formula	system	method	remark	onset energy of the oxygen K-edge NEXAFS spectrum at the 0.25 Mb level [eV]	O K-edge XAS centroid (528–548 eV) [eV]	position of the 1st of 3 absorption peaks at the O K edge [eV]	O K-edge NEXAFS peak energy (2nd peak out of 3) [eV]	O K-edge absorption peak energy (3rd of 3 peaks) [eV]
underdense amorphous InGaZnO4 of density 5.53 g/cm³	O atom (neighbours Ga at 1.84 Å (which has 3 O), Zn at 1.95 Å (4 O), In at 2.16 Å (6 O); 3.06 Å from the defect) at an O vacancy (charge 0; the missing O was bonded to 1 In, 2 Ga and 1 Zn; nearest metals Ga at 1.7 Å, Zn at 1.8 Å, In at 2.4 Å, Ga at 2.5 Å and Ga at 3.4 Å), 1 eV smearing, energy calibration from the experimental ZnO peak position	LAK with a full core hole on r2SCAN geometries	such values missed their lab check; a learned potential made the glass	531.23	538.89	532.6	537.1	542.1